Simulation summary

According to PET-OMAD-S (machine-learned potential), rock-salt GeC (space group Fm-3m) (remark: doubtful: it includes the strain energy of another functional's geometry) has an energy relative to the Imm2 structure of 280.3 meV/atom.

According to SevenNet-0 (machine-learned potential), magnesium metasilicate (space group No. 44) (started as Cm) has an energy relative to the Imm2 structure of 0.00 meV/atom.